amorphous InGaZnO4 (cooled at 3 K/ps), O atom (bonded to 1 In, 1 Ga and 1 Zn; 2.73 Å from the defect) at an O vacancy (charge +2; the missing O was bonded to 1 In, 1 Ga and 2 Zn; nearest metals Zn at 1.8 Å, Zn at 1.8 Å, Ga at 2.7 Å, In at 3.0 Å and Zn at 3.0 Å) by r2SCAN (remark: not checked against measurements; a learned potential made the glass; includes a lasting rearrangement of the glass; without the cell's charged background, about 0.2 eV higher per unit of positive charge; with the core hole its sign may differ) -> initial-state O 1s binding energy relative to the average for oxygen in the defect-free film 0.34 eV, defect-induced initial-state shift in the O 1s binding energy of the same atom 0.59 eV